Simulation summary

Q: What does DFT-PBEsol give for the band of the bend of OH bonded to Si (mixed with the Si-O stretch of OH bonded to Si; the lower in wavenumber of 2 such; 3 modes per cell) at the reacting site before the step O-MoOCl3* + H → O-MoOCl2* + HCl (earlier: MoOCl4 binds at O-H and loses Cl as HCl) on α-cristobalite SiO2(101) surface with 4.9 single silanol groups per nm² (lateral cell size 1.6 nm²) (remark: not checked against measurements)?
A: The integrated IR absorption intensity per cell, polarised along the surface normal is 100 km/mol.